Calculated properties

According to HSE06, Ruddlesden-Popper ZrBa$_{2}$O$_{4}$ in I4/mmm (under +4.5% shear between [110] and [001]) (remark: doubtful: two programs disagree under PBEsol) has a smallest first-neighbour distance of barium of 2.625 angstrom.

According to r2SCAN, TiAg$_{2}$BaF$_{8}$ in P2/m (-0.75% (100) biaxial strain) (remark: doubtful: two programs disagree under PBEsol) has a smallest first-neighbour distance of barium of 2.614 angstrom and a longest Ba–X distance (X = first-shell neighbor) of 2.722 angstrom.